Simulation summary

formula, system, method, remark, result
"P21/c Hf₀.₅Zr₀.₅O₂ co-doped with 6.25% Al and 3.12% Si on the cation sublattice, charge-compensated by vacancies on 1.56% of O sites", "stress-free, one quasi-random Zr15Hf14Al2SiO63 cell", r2SCAN+rVV10, -, effective coordination number of Si 4.0; mean interatomic distance from Si to its bonded neighbors 1.671 angstrom; effective coordination number of O 3.1; mean interatomic distance from O to its bonded neighbors 2.078 angstrom
bare NiAl(110) surface, "reaction HfCl4 → HfCl3* + Cl* at a full inhibitor layer of aniline (bound by aniline → C6H6N* + ½ H2; 4.3 per nm²), 0.92 nm² cell", rev-vdW-DF2//r2SCAN+rVV10, "not checked against measurements; the inhibitors move aside, over an unknown barrier; the top may be a constrained point on the way into the layer", "TS energy relative to separated reactants 0.95 eV; ΔE‡ (from the adsorbed state) 1.26 eV; ΔE‡ shift of the TS level by the inhibitor (inhibited − uninhibited, best site on each) 1.90 eV"